DFT results

At the rev-vdW-DF2 level, Ir in place of one Ti atom 1.0 Å below the Si-terminated C49-TiSi2(021) surface (axes a < c < b) (remark: the real surface would probably be partly covered by its own adatoms) shows a height of Ir above the clean surface's top atoms of -1.41 Å, a displacement of Ir from the lattice site of 0.46 Å, a distance from Ir to the nearest Si of 2.38 Å, a Bader charge of Ir of -1.44 e and a largest displacement of a host atom of 0.47 Å.